- CdGeAs2 in R3m, at 12 GPa: PBEsol average DOS within approximately ±0.2 eV of the Fermi level 0.277 states/eV per atom, ⟨v$_{F}$⟩ 4.759 10⁵ m/s
- VNb$_{2}$CN$_{2}$ in No. 156, on the lattice of VW2CN2: SCAN average DOS within approximately ±0.2 eV of the Fermi level 0.434 states/eV per atom
- Sc$_{2}$Nb$_{2}$AuCu in No. 8: PBE (remark: doubtful: the average over energy may be far from the value at the Fermi level itself, and can even change the other way) average DOS within approximately ±0.2 eV of the Fermi level 0.637 states/eV per atom
- cubic NbN: LDA average DOS within approximately ±0.2 eV of the Fermi level 0.467 states/eV per atom
- CaLa$_{2}$Zr in No. 164: PBE average DOS within approximately ±0.2 eV of the Fermi level 1.281 states/eV per atom, ⟨v$_{F}$⟩ 2.575 10⁵ m/s
- Cs$_{2}$InCuO$_{2}$ in No. 12, on the lattice of Cs2AgCuO2: PBE average DOS within approximately ±0.2 eV of the Fermi level 0.217 states/eV per atom
- CuHgI$_{4}$ in No. 115: vdW-DF2 average DOS within approximately ±0.2 eV of the Fermi level 0.880 states/eV per atom
- TiSn$_{2}$S$_{3}$Se$_{3}$ in No. 8: rev-vdW-DF2 average DOS within approximately ±0.2 eV of the Fermi level 0.240 states/eV per atom
- CoCuGe$_{2}$ in No. 31, +0.5% biaxial strain in the (100) plane: PBEsol average DOS within approximately ±0.2 eV of the Fermi level 0.400 states/eV per atom, energy difference ΔE with respect to the unstrained lattice 0.279 meV atom⁻¹, half-trace of the in-plane stress tensor (compression negative) 0.675 GPa
- CaLaCu4Ge4 in C2/m: PBE average DOS within approximately ±0.2 eV of the Fermi level 0.336 states/eV per atom
- PbSrRu2O6 in Imm2: LDA average DOS within approximately ±0.2 eV of the Fermi level 0.755 states/eV per atom, spin polarization near E$_{F}$ -14.92 %, largest atomic spin magnetic moment 0.870 μ_B
- AgGaSeTe in No. 99, on the lattice of InGaSeTe: PBEsol (remark: doubtful) average DOS within approximately ±0.2 eV of the Fermi level 0.530 states/eV per atom